Calculated properties

Formula & Case & Functional & Remark & Result \\
\hline
amorphous gallium zinc oxide with an atomic Ga:Zn ratio of 2:1 & O atom (bonded to 2 Ga and 1 Zn; 3.06 Å from the defect) at an O vacancy holding one H (charge +1; as H on metal; the missing O was bonded to 2 Ga and 1 Zn; nearest metals Zn at 1.7 Å, Ga at 1.8 Å, Ga at 3.1 Å, Ga at 3.3 Å and Ga at 3.3 Å) & LAK on r²SCAN geometries & such values missed their lab check; a learned potential made the glass & C_Q (e²qQ/h) of ¹⁷O -4.18 MHz \\
amorphous gallium zinc oxide with an atomic Ga:Zn ratio of 5:1 & O atom (bonded to 3 Ga at 1.82 to 1.96 Å), pristine, quenched model 4 & r²SCAN with semicore states & such values missed their lab check; a learned potential made the glass & C_Q (e²qQ/h) of ¹⁷O 6.08 MHz \\
amorphous In-Zn oxide (In:Zn = 1:1) & O atom (bonded to 3 In and 2 Zn; 3.30 Å from the defect) at an O vacancy holding two H (charge +2; as one H on metal and a hydroxyl; the missing O was bonded to 3 In; nearest metals In at 1.9 Å, In at 2.3 Å, In at 2.7 Å, Zn at 3.3 Å and Zn at 3.4 Å) & DFT (r2SCAN) & such values missed their lab check; a learned potential made the glass; includes a lasting rearrangement of the glass; the sign means little, as η is near 1 & C_Q (e²qQ/h) of ¹⁷O -0.80 MHz; quadrupolar asymmetry parameter η$_Q$ 0.98 \\
amorphous In-Ga-Zn-O (In:Ga:Zn = 2:3:1) & O atom (bonded to 1 In and 2 Ga at 1.85 to 2.10 Å), pristine, quenched model 8 & LAK on r²SCAN geometries & such values missed their lab check; a learned potential made the glass & C_Q (e²qQ/h) of ¹⁷O 4.58 MHz \\
amorphous indium zinc oxide with an atomic In:Zn ratio of 1:2 & O atom (bonded to 1 In and 3 Zn at 2.00 to 2.17 Å), pristine, quenched model 4 & r²SCAN with semicore states & such values missed their lab check; a learned potential made the glass; the sign means little, as η is near 1 & C_Q (e²qQ/h) of ¹⁷O -2.20 MHz \\
amorphous InGaZnO4 of low density (5.24 g/cm³) & O atom (bonded to 1 In and 2 Ga; 2.93 Å from the defect) at an O vacancy with one H 2.5 Å away (charge -1; as H on metal; the missing O was bonded to 1 In and 2 Zn; the metals nearest to the vacant site are Zn at 1.2 Å, In at 1.9 Å, Zn at 2.8 Å, Ga at 3.1 Å and Ga at 3.4 Å) & DFT (r2SCAN) & such values missed their lab check; a learned potential made the glass; metals trap two of the electrons, and in HSE06 such forms are almost never as stable as charge +1 & C_Q (e²qQ/h) of ¹⁷O 4.70 MHz; quadrupolar asymmetry parameter η$_Q$ 0.38 \\
amorphous Ga-Zn oxide (Ga:Zn = 1:1) & O atom (bonded to 1 Ga and 2 Zn; to 1 Ga and 3 Zn without the defect; 2.98 Å from the defect) at an O vacancy (charge +2; the missing O was bonded to 1 Ga and 2 Zn; nearest metals Ga at 2.3 Å, Zn at 2.4 Å, Zn at 2.9 Å, Ga at 2.9 Å and Ga at 3.1 Å) & DFT (r2SCAN) & such values missed their lab check; a learned potential made the glass; the sign means little, as η is near 1 & C_Q (e²qQ/h) of ¹⁷O 3.65 MHz; quadrupolar asymmetry parameter η$_Q$ 0.93 \\
amorphous In-Ga oxide (In:Ga = 1:1) & O atom (bonded to 2 In and 2 Ga; to 1 In and 2 Ga without the defect; 3.07 Å from the defect) at an O vacancy (charge 0; the missing O was bonded to 2 In and 1 Ga; nearest metals Ga at 1.6 Å, In at 2.0 Å, In at 2.3 Å, In at 3.6 Å and In at 3.7 Å) & LAK on r²SCAN geometries & such values missed their lab check; a learned potential made the glass & C_Q (e²qQ/h) of ¹⁷O 3.63 MHz \\
amorphous indium gallium oxide with an atomic In:Ga ratio of 1:5 & O atom (bonded to 3 Ga; 3.65 Å from the defect) at interstitial H (charge -1; as H on metal; nearest metals Ga at 1.5 Å, Ga at 2.7 Å, Ga at 2.9 Å, In at 3.2 Å and Ga at 3.3 Å) & HSE06 on r²SCAN geometries & such values missed their lab check; a learned potential made the glass; usually not the lowest form at this charge; includes a lasting rearrangement of the glass & C_Q (e²qQ/h) of ¹⁷O 5.88 MHz \\
amorphous indium gallium oxide with an atomic In:Ga ratio of 3:1 & O atom (bonded to 4 In; 3.24 Å from the defect) at an O vacancy holding one H (charge +1; as H on metal; the missing O was bonded to 4 In; nearest metals In at 2.2 Å, In at 2.4 Å, In at 2.6 Å, In at 2.7 Å and Ga at 2.9 Å) & LAK on r²SCAN geometries & such values missed their lab check; a learned potential made the glass & C_Q (e²qQ/h) of ¹⁷O 1.18 MHz \\
amorphous In-Zn oxide (In:Zn = 5:1) & O atom (bonded to 4 In; 2.46 Å from the defect) at an O vacancy (charge +2; the missing O was bonded to 3 In; nearest metals In at 2.3 Å, In at 2.5 Å, In at 2.8 Å, In at 3.2 Å and In at 3.2 Å) & DFT (r2SCAN) & such values missed their lab check; a learned potential made the glass & C_Q (e²qQ/h) of ¹⁷O -2.80 MHz; quadrupolar asymmetry parameter η$_Q$ 0.58 \\
amorphous In-Ga-Zn-O (In:Ga:Zn = 3:1:2) & O atom (bonded to 3 In and 1 Zn; 2.97 Å from the defect) at an O vacancy (charge 0; the missing O was bonded to 3 In; nearest metals In at 1.9 Å, In at 1.9 Å, In at 2.3 Å, Zn at 3.5 Å and Zn at 3.5 Å) & LAK on r²SCAN geometries & such values missed their lab check; a learned potential made the glass & C_Q (e²qQ/h) of ¹⁷O -2.45 MHz \\